formula, case, functional, remark, TS C···I distance (bond cleavage) [angstrom], "absolute value of the transition-state imaginary frequency, frozen slab [cm^-1]", q_Bader(ads) at the TS [e], change in forward activation energy on including zero-point energy [eV]
the reaction CH3CH2I* → C2H5* + I* on Mo(110) precovered with 5.3 Br per nm², 1.12 nm² cell, rev-vdW-DF2, "the layer rearranges into a higher form than its reference, and a lower one may exist", 2.72, 127, -0.25, -0.07